Simulation summary

With r2SCAN, we obtain for TiAg₃Zn₄ in P4/mmm a formation energy of -0.09 eV/atom.

With r2SCAN, we obtain for ScTaFeCo in P4mm a formation energy of -0.16 eV/atom.